Simulation summary

MgWN2 (P63/mmc), +1% biaxial strain in the (0001) plane
functional: mBJ
hole mass (harmonic mean over directions): 0.397 m_e

Mg3Hg4Se2Te5 (R3m)
functional: hybrid DFT (HSE06)
calculated smallest direct gap: 0.542 eV